Compound & Symmetry & Case & Functional & Remark & Surface energy γ [J/m²] & observed \\
\hline
(110)-oriented fluorite-type strontium chloride surface & - & - & r2SCAN & - & 0.30 & - \\
(101)-oriented Cu$_2$ZnGeTeS$_3$ surface & P1 & - & r2SCAN & - & 0.48 & - \\
(011)-oriented Cu$_2$NiO$_3$ surface & Pmmn & - & r²SCAN+U & may be polar & 0.93 & - \\
(11$\bar{2}$0)-oriented Ti$_4$TaOs surface & P3m1 & - & r2SCAN & - & 2.26 & - \\
(100)-oriented cadmium oxide surface & Pm$\bar{3}$m & - & r2SCAN & perhaps lowered by a distortion & 0.78 & CdO (Fm-3m): mean surface energy 0.5 J/m² (rough surface enthalpy from heat of dissolution of powder, heat of solution calorimetry) \\
(001)-oriented Sc$_3$Cu$_4$Si$_4$ surface & Immm & - & r2SCAN & - & 1.83 & - \\
Lu2MgS4 & Pnma & (001) surface & r2SCAN & - & 0.83 & - \\
(001)-oriented γ-TiCu surface & P4/nmm & - & r2SCAN & - & 2.02 & - \\
(20$\bar{2}$1)-oriented Ni$_3$InGe$_2$ surface & P6/mmm & spin polarization neglected & r2SCAN & - & 1.34 & - \\
(120)-oriented wurtzite-stannite Ag$_2$HgSnSe$_4$ surface & - & - & r²SCAN+rVV10 & perhaps lowered by a distortion & 0.29 & - \\
(021)-oriented Bi$_3$GeS$_6$ surface & Cmc2$_1$ & - & r²SCAN+rVV10 & - & 0.30 & - \\
(101)-oriented LaIr$_2$Al$_2$ surface & P4/nmm & - & r2SCAN & - & 1.62 & - \\